[DFT-PBE] YAlO3 (yttrium monoaluminate) (space group #167), (11-20) facet, 7.9 Å thick film: theoretical smallest direct gap = 4.027 eV
[PBE+D3(BJ)] Mg3PbO4 (space group #107) (remark: doubtful): hole mass (harmonic mean over directions) = 0.925 m_e
[DFT (LDA)] Sc2O3 (scandium sesquioxide) (space group #164), (0001) facet, 11.1 Å thick film: electron affinity = 3.64 eV
[DFT-PBEsol] ZrSnS4 (space group #10), nanosheet, layer count 1: electron affinity = 6.34 eV